We ran optB88-vdW//rev-vdW-DF2 on Ni2Si(101) surface in Pnma (outer planes as cut: Ni/Ni/Ni/Si at depths of 0.0/0.1/0.4/0.7 Å, axes: 5.0 × 3.7 × 7.0 Å) (remark: not checked against measurements) and found that its work function is 4.7 eV. As measured, Ni2Si (Pnma) has a work function of 4.9 eV. When Cr on Si's site in alpha-quartz SiO2 in P3221 (charge 0, spin 1, about C2 symmetry, nucleus: O with 2 Si at 1.61 Å, 4.04 Å from the atom with the most spin, mean of 2 alike) is calculated with r2SCAN on HSE06 geometries (remark: in a test radical the isotropic part was over 25% off the all-electron value), the isotropic ¹⁷O hyperfine coupling a is -0.80 MHz and the axial ¹⁷O hyperfine coupling b (A∥ = a + 2b) is -0.23 MHz. We ran GGA-PBEsol on H solute at the Σ5(210)[001] STGB in fcc Rh (areal solute density 1/0.81 nm⁻²) (remark: only its sign in r2SCAN was checked against measurements) and found that its Rice-Wang change in the work of separation per solute atom (negative if embrittling) (solute at its most stable site on either fracture surface) is -0.33 eV. We ran PBEsol + Boltzmann transport on L12 Al3Zr(111) under a thin melt-quenched Al2O3 layer (film areal density 52×10¹⁴ cm⁻², averaged over 2 structural models, A = 116 Å²) (remark: the same calculation in r2SCAN missed its lab check on pure metals; a learned potential made the layer; a wider cell would probably scatter more) and found that its diffuseness 1 - p of electron scattering (share of drift momentum lost, 0 if specular) is 0.630 and its added resistivity times thickness per surface of a thick film is 10.85 μΩ cm nm. We ran r²SCAN on an H atom (neighbours Ga at 1.55 Å (which has 3 O); nearest O at 2.71 and 2.76 Å) at an O vacancy holding one H (charge 0; as H on metal; the missing O was bonded to 3 Ga; nearest metals Ga at 1.9 Å, Ga at 1.9 Å, Ga at 2.0 Å, Ga at 3.6 Å and Zn at 3.7 Å) in amorphous Ga-Zn-O with Ga:Zn = 5:1 (remark: not checked against measurements; a learned potential made the glass; this form is never the stable one in HSE06) and found that its isotropic ¹H hyperfine coupling is 103 MHz, its principal ¹H hyperfine value (smallest in size) is 98.0 MHz, its principal ¹H hyperfine value (middle in size) is 100 MHz and its principal ¹H hyperfine value (largest in size) is 113 MHz. When a Zn atom (bonded to 4 O; 3.00 Å from the defect) at an O vacancy holding one H (charge -1; as H on metal; the missing O was bonded to 3 In; nearest metals In at 1.6 Å, In at 1.9 Å, In at 2.1 Å, Zn at 3.0 Å and Zn at 3.3 Å) in low-density a-InGaZnO4 model with ρ = 4.75 g·cm⁻³ is calculated with r²SCAN (remark: such values missed their lab check; a learned potential made the glass; it may ionize in a larger cell; metals trap two of the electrons, and in HSE06 such forms are almost never as stable as charge +1), the quadrupole coupling C_Q of ⁶⁷Zn is 26.7 MHz and the field-gradient asymmetry η is 0.39. When O vacancy near the amorphous Al2O3/amorphous In3GaZn2O8 interface (6.6 Å into the amorphous In3GaZn2O8 from interface 2, total charge +1, reaction: H in the O vacancy → the vacancy + H on a nearby anion) is calculated with HSE (remark: one path at one site in one model; not checked against measurements), the forward barrier is 0.87 eV. We ran r2SCAN+rVV10//rev-vdW-DF2 on gaseous Al2I6 in the saturated vapor over solid Al2I6 (molecular solid, P21/c, 2 f.u. per primitive cell) (remark: the same calculation in rev-vdW-DF2 missed its lab check on differences between like compounds; melting and decomposition are ignored; a very soft mode may overstate the entropy and pressure) and found that its mole fraction (at the temperature where the vapor pressure is 1 Torr) is 0.98. When one calcium atom on an unsupported hexagonal BN monolayer with a 21.8° tilt boundary of five- and seven-membered rings, with B-B bonds (where the adatom comes to rest from above, 2D periodic sheet model with 96 atoms) is calculated with HSE06+rVV10 on r2SCAN+rVV10 geometries (remark: the cell has a second, opposite boundary), the highest filled level relative to the vacuum (on the atom's side) is -3.60 eV and the lowest empty level relative to the vacuum (on the atom's side) is -2.35 eV. When gaseous C7F8⁻ (doublet, anion of: octafluorotoluene) is calculated with ωB97X-D3(BJ), the least positive Hirshfeld charge on one F atom is -0.14 e, the most positive Hirshfeld charge on one F atom is -0.09 e, the least positive Hirshfeld charge on one C atom is -0.19 e, the most positive Hirshfeld charge on one C atom is 0.19 e, the lowest Hirshfeld spin population on one F atom is 0.02 and the highest Hirshfeld spin population on one F atom is 0.08. We ran GGA-PBEsol on Ti-site Cl at the (113) twin boundary in the C54 phase of TiSi2 (solute coverage of one atom per 0.72 nm², a < b < c setting) (remark: not checked against measurements; a lower, rearranged form isn't counted; the fracture surfaces are metastable) and found that its Rice-Wang change in the work of separation per solute atom (negative if embrittling) (solute at its most stable site on either fracture surface) is -3.87 eV. We ran PBEsol ΔSCF on r2SCAN+rVV10 geometries on an O atom (in CHO; bonded to C, and to Ir of the surface) of reacted HCHO (split into CHO (on Ir) and H (on Ir)) on bare Ir(111) slab (0.98 nm⁻² coverage) (remark: other products may be lower) and found that its core-level O 1s binding energy (from the Fermi level, calibrated to one measured line) is 531.16 eV. When V_N–H_i in AlN (charge -1, spin 1/2, about C1 symmetry, nucleus: Al with 3 N at 1.90 to 1.94 Å, 3.07 Å from the atom with the most spin) is calculated with HSE (remark: the isotropic part lacks core polarization), the isotropic ²⁷Al hyperfine coupling a is 199 MHz and the axial ²⁷Al hyperfine coupling b (A∥ = a + 2b) is 16.2 MHz. When the gas-phase ion-pair formation e⁻ + SnMe3(NHMe) → SnMe2(NHMe)⁺ + CH3⁻ + e⁻ is calculated with PBE0-D3(BJ)//ωB97X-D3(BJ) (remark: not checked against measurements), the thermochemical threshold energy at 0 K is 8.85 eV. We ran PBEsol ΔSCF on r2SCAN+rVV10 geometries on a surface Cl atom (bonded to Ge; level with the surface's top heavy atom; one of 8 alike) of Cl–Ge(100)(2×1) with one Ge–Cl bond per dimer atom and found that its core-level Cl 2p3/2 binding energy (from the vacuum level, calibrated to one measured line) is 204.30 eV. When the first intermediate in the aqueous cleavage of the Si-O bond of SiF3-OPO(OH)2 (a cluster model of phosphosilicate glass) by acid hydrolysis with H3O⁺ (3 further explicit waters, etchant at 1 mol/L, associative path; at this point: adduct) is calculated with B3LYP-D4/C-PCM, the Si-O distance (bond to the leaving group) is 1.663 Å. We ran collision-limit rate theory on PW6B95-D3(BJ)//ωB97X-D3(BJ) on the gas-phase reaction CoCp(CO) + SiH(OSiH3)3 → CoH(Si(OSiH3)3)Cp(CO) (second reactant: a molecular model of a hydride; surface modeled: silica) (remark: not checked against measurements; no saddle was found, and the real rate may be far lower; needs a change of spin, so may be far slower; the bond is only partly broken in the product) and found that its log10 of an upper bound on the rate constant in cm³ molecule⁻¹ s⁻¹ (100 °C, singlet path, high-pressure limit) is -9.6, its log10 of an upper bound on the rate constant in cm³ molecule⁻¹ s⁻¹ (200 °C, singlet path, high-pressure limit) is -9.8, its log10 of an upper bound on the rate constant in cm³ molecule⁻¹ s⁻¹ (300 °C, singlet path, high-pressure limit) is -10.7 and its log10 of an upper bound on the rate constant in cm³ molecule⁻¹ s⁻¹ (400 °C, singlet path, high-pressure limit) is -11.5. When an O atom (bonded to 1 Ga and 3 Zn; 3.30 Å from the defect) at interstitial H (charge -1; as a hydroxyl; nearest metals Ga at 2.3 Å, Ga at 2.5 Å, Ga at 2.6 Å, Zn at 3.1 Å and Zn at 3.1 Å) in amorphous Ga-Zn oxide (Ga:Zn = 1:2) is calculated with r²SCAN (remark: such values missed their lab check; a learned potential made the glass; metals trap two of the electrons, and in HSE06 such forms are almost never as stable as charge +1), the quadrupole coupling C_Q of ¹⁷O is 3.08 MHz and the field-gradient asymmetry η is 0.47. When an inhibitor layer of ethanol (bound by EtOH → C2H5O* + ½ H2) on Pt(111) (clean surface) (1.67 nm² supercell) is calculated with rev-vdW-DF2//r2SCAN+rVV10 (remark: r2SCAN+rVV10 missed its lab check on layers' densities and losses), the reaction energy per added molecule (from 3.6 to 4.2 per nm²) is -0.10 eV and the reaction energy per added molecule (from 4.2 to 4.8 per nm²) is 0.13 eV. When vacant N site near the junction of Si3N4 with the (111) surface of Si (5.1 Å deep in amorphous Si3N4 measured from interface 2, site bonded to 3 Si atoms, Fermi level at the VBM of Si, N2 molecules as reservoir) is calculated with HSE (remark: one site in one model; not converged with the cell's size; not checked against measurements), the formation energy (charge +1) is 1.49 eV, the formation energy (charge 0) is 3.33 eV and the formation energy (charge -1) is 3.89 eV. We ran rev-vdW-DF2//r2SCAN+rVV10 on MoO2Cl2 adsorbed on a full inhibitor layer of butylamine (bound by BuNH2 → C4H11N*; 1.7 per nm²), less one molecule per cell, on amorphous Si3N4 surface with 4.3 NH2 nm⁻² and 4.3 NH nm⁻² (1.16 nm² supercell) (remark: not checked against measurements; one patch of a glass that a learned potential made; the slab has a lower form) and found that its molecular adsorption energy (negative if bound) is -1.48 eV. When the gas-phase dissociation Ta(tBu)Cl4 → Ta(tBu)Cl3 + Cl is calculated with PBE0-D3(BJ)//ωB97X-D3(BJ) (remark: not checked against measurements), the bond dissociation energy at 0 K is 3.67 eV. When interstitial Zn in H-free amorphous SiOC at 9% C (charge state q = +2, electron chemical potential at midgap, average over the cells' most stable sites) is calculated with r2SCAN+rVV10 on r2SCAN geometries (remark: not checked against measurements; the glass is a bond-switching model), the solution energy (against bulk Zn) is 2.86 eV and the solution energy (against a free Zn atom) is 1.18 eV. We ran RPBE on r2SCAN geometries on one impact of a neutral 35 eV Ar atom on adsorbate-free Mo(110) (incident along the normal, on a line that passes 0.87 Å from Mo at the top and 0.84 Å from Mo 2.1 Å below the top, slab at 0 K, at the moment of the greatest force on the projectile) (remark: not checked against measurements; one trajectory, not a mean) and found that its potential energy (relative to the slab at rest and the projectile far away) is 19.89 eV. When gaseous Ru(CO)4(SMe2) (name: tetracarbonyl(dimethyl sulfide)ruthenium) is calculated with ωB97M-V//ωB97X-D3(BJ), the Ru 4d share of the orbital emptied by vertical ionization is 49 %, the C 2p share of the orbital emptied by vertical ionization is 21 %, the O 2p share of the orbital emptied by vertical ionization is 15 %, the C 2s share of the orbital emptied by vertical ionization is 10 %, the share of the orbital emptied by vertical ionization that lies outside the free atoms' occupied shells is 5 % and the root-mean-square radius of the orbital emptied by vertical ionization is 1.8 Å. When the second transition state in the aqueous cleavage of the Si-N bond of Si(NH2)3-NHBH2 (a cluster model of SiBN) by acid hydrolysis with H3O⁺ (3 further explicit waters, etchant at 1 mol/L, associative path; at this point: 3 H transfers) is calculated with B3LYP-D4/C-PCM, the Si-N distance (bond to the leaving group) is 1.778 Å and the magnitude of the imaginary frequency is 753 cm-1. We ran ωB97M-V/SMD//B3LYP-D4 on the fourth transition state in the aqueous cleavage of the Sn-O bond of Sn(OH)3-OGa(OH)2(H2O) (a cluster model of an oxide of In, Ga, Zn or Sn, such as IGZO or ITO) by H2O2 (keeping its O-O bond) (3 further explicit waters, etchant at 1 mol/L, a path on which the metal first binds the new group; at this point: Sn-O breaks) and found that its intrinsic atomic orbital charge on the central Sn is 1.96 e and its intrinsic atomic orbital charge on the leaving O is -0.72 e. We ran optB88-vdW//r2SCAN+rVV10 on the reaction O-H* + Ru(EtCp)2 → O-Ru(EtCp)* + EtCpH (Ru(EtCp)2 = bis(ethylcyclopentadienyl)ruthenium) on amorphous MoO3, OH coverage 4.1 nm⁻² (native MoOx model) (1.46 nm² supercell) (remark: not checked against measurements; one patch of a glass that a learned potential made) and found that its reaction energy (from the separated reactants to the adsorbed products) is -0.94 eV, its reaction energy (from the separated reactants to the separated products) is 0.31 eV, its reaction energy (from the separated reactants to the separated products, with the surface annealed) is 0.37 eV and its desorption energy of the gaseous product is 1.25 eV. When the gas-phase dissociative ionization e⁻ + OF2 → OF⁺ + F + 2 e⁻ is calculated with r2SCAN-D4//ωB97X-D3(BJ) (remark: not checked against measurements), the thermochemical threshold energy at 0 K is 14.21 eV. When rock-salt AlN doped with 20.8 at.% Sc (cation basis) (zero stress, one Al38Sc10N48 special quasirandom structure (SQS)) is calculated with HSE06 on r2SCAN+rVV10 geometries (remark: this method missed its lab check), the theoretical band gap (counting any defect levels) is 3.2 eV. We ran RPBE//rev-vdW-DF2 on the reaction Ta(CH3)Cl2* → TaCl2* + CH3* on Si-terminated TaSi2(10-12) (remark: this method puts whole depositions too far uphill; the surface itself rearranges) and found that its reaction energy (each species adsorbed separately) is -0.42 eV. We ran RPBE//PBE0-D3(BJ) on the gas-phase reaction Sc(N(CH3)2)3 → Sc(N(CH3)2)2(CH3N) + CH3 (remark: not checked against measurements) and found that its reaction enthalpy at 298 K is 287.2 kJ/mol.